First-principles data

cleavage of the Co(NO)(OH2)–CO bond in gas-phase Co(CO)(NO)(OH2) by ωB97M-V//ωB97X-D3(BJ) (remark: not checked against measurements; unsure, as CCSD(T) disagrees; spin-contaminated) -> bond dissociation energy at 0 K 1.22 eV
Zr_Mo+V_Te defect complex in free-standing 2H-MoTe<sub>2</sub> single layer by hybrid DFT (HSE06) (remark: not checked against measurements) -> binding energy (positive if they attract) (between neutral defects) 0.36 eV
oxygen vacancy containing a single hydrogen atom, low-density amorphous InGaZnO<sub>4</sub>, 4.75 g/cc, charge 0, with H bonded to Zn at 1.75 Å, Zn at 1.76 Å, In at 2.33 Å, and 2.69 Å from the nearest O by DFT (r2SCAN) (remark: a learned potential made the glass) -> Bader charge of H -0.47 e
gaseous RuOCl2⁺, doublet, cation of: dichlorooxoruthenium by ωB97X-D3(BJ) -> zero-point energy 0.161 eV
HF on Ir(211) by RPBE//rev-vdW-DF2 (remark: the same calculation in rev-vdW-DF2 missed its lab check) -> adsorption energy (negative if bound) -0.02 eV
C on O's site in a stack of orthorhombic Hf0.5Zr0.5O2 between TiN(111) electrodes with 5.6 more O per nm², 1.4 Å from the electrode's outer plane at interface 2, at a site bonded to 3 Ti + 1 Zr, 6.3×10¹³ per cm² by DFT (r2SCAN) (remark: one site in one model; not checked against measurements) -> formation energy at the electrode's Fermi level (against graphite and O2 molecules) 4.37 eV
polar dissociation of an isolated InClI molecule to InI⁺ and Cl⁻ by electron impact by ωB97M-V//ωB97X-D3(BJ) (remark: not checked against measurements) -> thermochemical threshold energy at 0 K 7.21 eV
As-doped Ge (Fd-3m, 3.4×10²⁰ cm⁻³, 0.781 at.% substitutional As), periodic array of neutral dopants, at the undoped r2SCAN lattice, no spin-orbit coupling, conduction band edge taken at L by LAK on r2SCAN geometries (remark: not checked against measurements) -> Fermi level above the conduction band edge (undoped host with as many electrons in rigid bands) 0.271 eV, density of states at the Fermi level (undoped host with as many electrons in rigid bands) 2.1e+21 per eV per cm³
acid hydrolysis of the Si–O bond in the SiO<sub>2</sub> cluster model Si(OH)<sub>3</sub>-OSi(OH)<sub>3</sub> by aqueous H<sub>3</sub>O⁺, 3 further explicit waters, etchant at 1 mol/L, associative path by LC-ωPBE-D3(BJ)/SMD//B3LYP-D4 (remark: this method missed its lab check; the change with temperature is unreliable; probably too high, as the hydronium must stay beside the bond) -> log10 of the Eyring rate per bond in s⁻¹ (80 °C, 1 mol/L of etchant) -2.3, log10 of the Eyring rate per bond in s⁻¹ (160 °C, 1 mol/L of etchant) -1.4
cubic NiSi<sub>2</sub> (nickel disilicide) (Fm-3m), (1 1 0) surface plane by RPBE//rev-vdW-DF2 (remark: not checked against measurements) -> surface energy 0.93 J/m²
amorphous In-Ga-Zn oxide (In:Ga:Zn = 2:1:2), O atom (bonded to 2 In and 1 Ga; 3.63 Å from the defect) at interstitial H (charge +1; as a hydroxyl; nearest metals Zn at 2.5 Å, Zn at 2.6 Å, In at 2.8 Å, Zn at 2.9 Å and Zn at 3.0 Å) by HSE06 on r2SCAN geometries (remark: such values missed their lab check; a learned potential made the glass) -> quadrupole coupling C_Q of ¹⁷O 5.64 MHz
adsorbate-free, TiO<sub>2</sub>-terminated (001) slab of tetragonal SrTiO<sub>3</sub>, etch step F2(g) → F (on 1 O and 1 Ti) + F (on 1 Ti) (F2 breaking its F-F bond), 1.21 nm² cell by ωB97M-V//r2SCAN+rVV10 (remark: not checked against measurements) -> reaction energy (from the separated reactants to the product) -3.35 eV
tetragonal Al<sub>3</sub>V (vanadium trialuminide) (I4/mmm), 0.2 at.% excess Al, D022 structure by PBEsol + dilute-defect thermodynamics (remark: the same calculation in r2SCAN missed its lab check on diffusion in compounds; a lower path may exist; uses lower magnetic states in which it wasn't relaxed) -> effective activation energy at 300 °C of diffusion by the divacancy, formation plus migration (along c) 4.79 eV
3C polytype of SiC (F-43m) with germanium substituting for 6.25% of the carbon at a dopant density of 3.0×10²¹ cm⁻³, periodic array of neutral dopants, at the undoped r2SCAN lattice, no spin-orbit coupling by HSE06 on r2SCAN geometries (remark: not checked against measurements) -> shift of the valence band edge on doping (aligned at the host's cores) 0.694 eV, spectral weight kept by the valence band edge 55 %, share of the valence band edge on Ge 24 %
bare (100)-oriented MgO substrate, etch step CH3Cl(g) → CH3 (on 1 O) + Cl (on 1 Mg) (CH3Cl breaking its C-Cl bond), 1.41 nm² cell by RPBE//r2SCAN+rVV10 (remark: not checked against measurements) -> adsorption energy before reaction (negative if bound) 0.12 eV, reaction energy (from the separated reactants to the product) 0.32 eV
monoclinic Al<sub>8</sub>Mo<sub>3</sub> (C2/m), stoichiometric crystal, cell with β = 101° by RPBE + transition-state theory with r2SCAN vibrations (remark: the same calculation in r2SCAN missed its lab check on diffusion in compounds; a lower path may exist) -> Arrhenius activation energy at 300 °C of the net-transport (not tracer) diffusivity of Mo (along c) 4.66 eV, log10 of the net-transport (not tracer) diffusivity of Mo in cm²/s at 100 °C (along c) -63.4, log10 of the net-transport (not tracer) diffusivity of Mo in cm²/s at 300 °C (along c) -41.5, log10 of the net-transport (not tracer) diffusivity of Mo in cm²/s at 400 °C (along c) -35.4